HSE06 ΔSCF gives an O atom (bonded to 2 Si at 1.64 Å with an angle of 131°; 0.6 Å into the amorphous Si2N2O from the interface) in a stack of Si₂N₂O/Si(001) (remark: atoms' shifts narrowly missed their lab check; one small model of the interface) an oxygen 1s binding energy minus its average over the interior of the amorphous Si₂N₂O layer of -0.30 eV.

HSE06 on r2SCAN geometries gives an O atom (bonded to 1 In, 1 Ga and 1 Zn; 2.92 Å from the defect) at interstitial H (charge -1; as H on metal; nearest metals In at 1.7 Å, Zn at 2.5 Å, Ga at 2.7 Å, Ga at 2.7 Å and Ga at 3.6 Å) in amorphous phase of InGaZnO₄ (3 K/ps quench) (remark: such values missed their lab check; a learned potential made the glass; usually not the lowest form at this charge; includes a lasting rearrangement of the glass) a C_Q(¹⁷O) of 5.81 MHz.

r²SCAN predicts that a defect pair of the Zn self-interstitial and an Ag substitutional on Zn in zinc oxide ZnO (charge +1, atom: Zn with 4 O at 1.88 to 2.07 Å, 1 Ag at 2.40 Å and 3 Zn at 2.61 to 2.70 Å, part of the defect) has a ground-state Bader charge of Zn of 1.21 e and a Bader charge difference Δq of Zn (defective minus pristine crystal) of -0.06 e.

harmonic transition-state theory on rev-vdW-DF2 predicts that the reaction BHN(CH3)2* → N(CH3)2* + BH* on Mo(321) (remark: this method missed its lab check on barriers) has a 200 °C forward rate constant, log10(k/s⁻¹) of 4.8, a 300 °C forward rate constant, log10(k/s⁻¹) of 6.4, a 400 °C forward rate constant, log10(k/s⁻¹) of 7.5 and a lg(k_rev/s⁻¹) at 300 °C, site-normalised, unit coverages of 3.2.